First-principles data

## clean (110) facet of Mo, reaction TaCl5 → TaCl4* + Cl* at a full inhibitor layer of aniline (bound by aniline → C6H6N* + ½ H2; 2.6 per nm²), less one molecule per cell,, lateral cell area: 1.54 nm²
r2SCAN+rVV10 results
q_Bader of the reacting Mo atom at the transition state: 0.18 e
q_Bader of the reacting Ta atom at the transition state: 1.70 e
q_Bader of the reacting Cl atom at the transition state: -0.63 e